formula  symmetry  method  formation enthalpy [eV/atom]
YScCu2Te4  P2/m  DFT-PBEsol  -0.83